Computed values

Formula, Functional, Remark, Result
iron diphosphide (001)/lanthanum indate (110), r²SCAN+rVV10 with HSE06 band edges, -, valence offset (film less substrate) 2.09 eV; conduction offset (film less substrate) -0.64 eV
magnesium germanium arsenide (110)/AlInP2 (100) [zincblende (110)], hybrid DFT (HSE06), not checked against measurements, valence offset (film less substrate) 0.32 eV; conduction offset (film less substrate) -0.34 eV
calcium chloride (010)/magnesium iodide (0001), r²SCAN+rVV10 with HSE06 band edges, -, valence offset (film less substrate) -1.96 eV; conduction offset (film less substrate) 0.95 eV
Cmce Bi2TeO6(110) on P-3m1 Nd2O2S(0001), r²SCAN+rVV10 with HSE06 band edges, 4f levels left out, valence offset (film less substrate) -1.14 eV; conduction offset (film less substrate) -2.07 eV
CdZnTe2 (100) [zincblende (110)]/BaAgSb (10-10), r²SCAN+rVV10 with HSE06 band edges, -, valence offset (film less substrate) -1.25 eV; conduction offset (film less substrate) -0.07 eV
F-43m InP(110) on F-43m BeTe(110), r²SCAN+rVV10 with dielectric-dependent hybrid r²SCAN band edges, -, valence offset (film less substrate) -0.04 eV
rhombohedral lanthanum aluminate (11-20)/lead selenide (110), r²SCAN+rVV10 with HSE06 band edges, -, valence offset (film less substrate) -2.64 eV
Pnma PrScO3(100) on Pnma LaFeO3(100), r²SCAN+rVV10 with HSE06 band edges, 4f levels left out, valence offset (film less substrate) -0.88 eV; conduction offset (film less substrate) 1.53 eV
yttrium tantalate (001)/strontium orthovanadate (01-12), r²SCAN+rVV10 with HSE06 band edges, -, valence offset (film less substrate) -0.25 eV; conduction offset (film less substrate) 0.15 eV
Cmcm Ta3N5(001) on Pnma Ca2Ge(011), r²SCAN+rVV10 with HSE06 band edges, -, valence offset (film less substrate) -2.28 eV; conduction offset (film less substrate) -0.74 eV
niobium iron antimonide (110)/magnesium tungstate (110), r²SCAN+rVV10 with HSE06 band edges, -, valence offset (film less substrate) 3.69 eV; conduction offset (film less substrate) 0.13 eV
"F-43m GaSb(100) on P-4m2 InGaAs2(001) [zincblende (100)], fit 4", r²SCAN+rVV10 with dielectric-dependent hybrid r²SCAN band edges, not checked against measurements, valence offset (film less substrate) 0.54 eV; conduction offset (film less substrate) 0.52 eV
scandium(III) selenide (001)/bismuth stannate (110), r²SCAN+rVV10 with HSE06 band edges, -, valence offset (film less substrate) 2.35 eV
gallium antimonide (110)/scandium aluminate (001), r²SCAN+rVV10 with HSE06 band edges, -, valence offset (film less substrate) 3.82 eV; conduction offset (film less substrate) -2.10 eV
CdZnTe2 (112) [zincblende (110)]/SrBi2O4 (100), r²SCAN+rVV10 with HSE06 band edges, -, valence offset (film less substrate) 1.37 eV; conduction offset (film less substrate) -0.64 eV
Fddd Ag2SeO4(001) on F-43m SiC(111)B, r²SCAN+rVV10 with HSE06 band edges, -, valence offset (film less substrate) 0.04 eV; conduction offset (film less substrate) -0.14 eV